When the gas-phase dissociative electron attachment e⁻ + MoMe(CO)2 → Mo(CO)2⁻ + CH3 is calculated with CCSD(T)//ωB97X-D3(BJ) (remark: not checked against measurements; some of this molecule's thresholds have a large triples correction), the thermochemical onset at 0 K is 1.11 eV.